Calculations on Yb2Ge2O7 in Fd-3m with r2SCAN yield a Ge 4p orbital occupancy per atom of 1.0, an occupied Ge 4p band centre relative to the VBM of -4.77 eV, an O 2p orbital occupancy per atom of 5.0 and an occupied O 2p band centre relative to the VBM of -2.84 eV.
With r²SCAN+U, we obtain for Rb2MgVF6 in Fm-3m, no. 225 a volume magnetization μ_0M of 0.25 T.
Calculations on Ag7Hf6F31 in R-3, no. 148 with r2SCAN yield a bulk/shear modulus ratio of 3.18, a longitudinal sound velocity v_L of 4.21 km/s, a v_t of 1.98 km/s, a mean sound velocity v_m of 2.23 km/s, a T_Debye of 287 K and a lower limit of lattice thermal conductivity of 0.85 W/(m K).
With r2SCAN, we obtain for Bi3AlO6 in Cmc21 an O 2p orbital occupancy per atom of 5.1 and an occupied O 2p band centre relative to the VBM of -2.56 eV.
Calculations on KCaVCl6 in P-31c, no. 163 with HSE06 yield a calculated E_g^dir of 3.12 eV.
Calculations on PtAg2Au6 in C2/m, no. 12 with r2SCAN yield an optical dielectric constant (real part, 633 nm) of -11 and an imaginary part of the dielectric constant at a wavelength of 633 nm of 10.
Calculations on TiPd12Sn3 in P4/mmm, no. 123 with r2SCAN yield a ΔH_f of -0.54 eV per atom.
With r²SCAN+rVV10, we obtain for Ag4Sn3Se8 in R-3m, no. 166 a bulk modulus of 61 GPa.
Calculations on TiNiCu in Pnma, no. 62 with r2SCAN yield a modulus of the nickel nuclear quadrupole coupling e²Qq/h of 13.0 MHz, a highest NQR transition frequency for Ni of 6.59 MHz, a V_zz(Cu) of -1.39 ×10²¹ V/m², a (V_xx − V_yy)/V_zz at the Cu site of 0.07, a modulus of the copper nuclear quadrupole coupling e²Qq/h of 7.41 MHz and a highest NQR transition frequency for Cu of 3.71 MHz.
Calculations on TiAu4 in I4/m with r2SCAN yield a calculated E_gap with SO coupling of 0.00 eV.
Calculations on Ag4Se in I4/m, no. 87 with r2SCAN yield an average QTAIM atomic volume of Ag of 17.5 Å³ and an average QTAIM atomic volume of Se of 21.6 Å³.
With r²SCAN+U, we obtain for PuMoF6 in C2/m, no. 12 a ΔH_f of -3.42 eV per atom.
Calculations on Mg8Rh2Pd in C2/m with r2SCAN yield a minimum Mg–Rh interatomic distance of 2.66 angstrom and a minimum Mg–Pd interatomic distance of 2.75 angstrom.
With r²SCAN+rVV10, we obtain for Ru(CO)6(BF4)2 in I4/m, no. 87 a ΔH_f of -1.76 eV per atom.
With r²SCAN+rVV10, we obtain for Rb2Pu2ZrSe6 in C2/m, no. 12 an effective DOS N_v (T = 300 K) of 1.8e+19 per cm³, an energy offset ΔE to the next same-spin valence band of 0.16 eV and an energy separation between the spin-up and spin-down valence-band maxima of 1.28 eV.
Calculations on BaNb(BO3)2 in R-3 with r2SCAN yield a V/N of 12.8 Å³ per atom.
With r2SCAN, we obtain for TiNi8 in I4/mmm a distance between nearest nickel atoms of 2.46 angstrom and a minimum Ti–Ni interatomic distance of 2.50 angstrom.
With r²SCAN+rVV10, we obtain for Rb4SiS4 in P42/nmc, no. 137 an average QTAIM atomic volume of Rb of 29.4 Å³, an average QTAIM atomic volume of Si of 5.7 Å³ and an average QTAIM atomic volume of S of 38.5 Å³.
Calculations on AgAsO3 in C2/c, no. 15 with r2SCAN yield an energy above the ground-state hull of 39 meV per atom, a cohesion energy of 3.80 eV per atom and a crystal density of 5.36 g/cm^3.
Calculations on Fe2CoAl2B2 in Cmmm with r2SCAN yield a V_zz(Fe) of 0.65 ×10²¹ V/m², a (V_xx − V_yy)/V_zz at the Fe site of 0.84, a V_zz(Co) of 1.33 ×10²¹ V/m², a (V_xx − V_yy)/V_zz at the Co site of 0.48, a modulus of the cobalt nuclear quadrupole coupling e²Qq/h of 13.5 MHz and a highest NQR transition frequency for Co of 2.82 MHz.
With r2SCAN, we obtain for Ba2HfIrO6 in Fm-3m, no. 225 a C11 of 329 GPa, a C12 of 110 GPa and a C44 of 80.6 GPa.
Calculations on Ca2Ir2Cu in Immm, no. 71 with r2SCAN yield an imaginary dielectric function ε_2 (interband only) at 0.5 eV of 34, an imaginary dielectric function ε_2 (interband only) at 0.75 eV of 27, an imaginary dielectric function ε_2 (interband only) at 1 eV of 20, an imaginary dielectric function ε_2 (interband only) at 1.25 eV of 24, an imaginary dielectric function ε_2 (interband only) at 1.5 eV of 18 and an imaginary dielectric function ε_2 (interband only) at 2 eV of 9.1.
Calculations on K3Mg2PuCl9 in P-3m1, no. 164 with r²SCAN+U yield an energy above the ground-state hull of 60 meV per atom and a crystal density of 2.87 g/cm^3.
Calculations on GaGeO3 in P-31m with r2SCAN yield a m*_DOS (electrons) of 0.30 m₀, an effective conduction band density of states (300 K) of 4.1e+18 per cm³, an energy offset of the second conduction band from the first of 3.14 eV, a hole effective mass of 0.94 m₀, a m_dh* of 1.9 m₀ and an effective DOS N_v (T = 300 K) of 6.5e+19 per cm³.
With r2SCAN, we obtain for LaYSi in I4/mmm a slope of ln(magnetic moment) vs. ln(volume) of 1.70 and a B of 57.0 GPa.
With r²SCAN shifted to the HSE06 gap, we obtain for Cs2LaAcO4 in P2/m, no. 10 a lowest photon energy with direct absorption coefficient α_dir ≥ 1 μm⁻¹ of 4.11 eV, a calculated onset–gap separation (E_onset − E_gap) of 0.44 eV, a lowest photon energy with direct absorption coefficient α_dir ≥ 10 μm⁻¹ of 5.58 eV, an absorption coefficient at 589 nm from direct transitions of 0.00 per μm and an ideal PCE at 0.5 μm absorber thickness (direct transitions only) of 0.1 %.
Calculations on RhTeI in C2/m, no. 12 with r²SCAN+rVV10 yield an electron effective mass m* of 0.39 m₀.
With r2SCAN, we obtain for BaAg6Sn2 in P4/mmm, no. 123 a V_zz(Ba) of 1.80 ×10²¹ V/m², a (V_xx − V_yy)/V_zz at the Ba site of 0.00, a modulus of the barium nuclear quadrupole coupling e²Qq/h of 10.2 MHz, a highest NQR transition frequency for Ba of 5.12 MHz, a V_zz(Sn) of 11.7 ×10²¹ V/m² and a (V_xx − V_yy)/V_zz at the Sn site of 0.00.
With r2SCAN, we obtain for TiNi5Si in P4/mmm, no. 123 a V/N of 11.7 Å³ per atom.
Calculations on RaYF5 in C2/c with r²SCAN shifted to the HSE06 gap yield a lowest photon energy with direct absorption coefficient α_dir ≥ 1 μm⁻¹ of 9.26 eV, a calculated onset–gap separation (E_onset − E_gap) of 0.11 eV, a lowest photon energy with direct absorption coefficient α_dir ≥ 10 μm⁻¹ of 10.04 eV, an absorption coefficient at 589 nm from direct transitions of 0.00 per μm and an ideal PCE at 0.5 μm absorber thickness (direct transitions only) of 0.0 %.
Calculations on Sc4Ru2PdGa in R-3m, no. 166 with r2SCAN yield an optical dielectric constant (real part, 633 nm) of 1.6 and an imaginary part of the dielectric constant at a wavelength of 633 nm of 11.
Calculations on CaLu2O4 in Pnma, no. 62 with r2SCAN yield an electron effective mass along [010] of 0.56 m₀, an effective mass of electrons along the crystallographic c axis of 0.85 m₀ and an electron effective mass along the a axis of 1.4 m₀.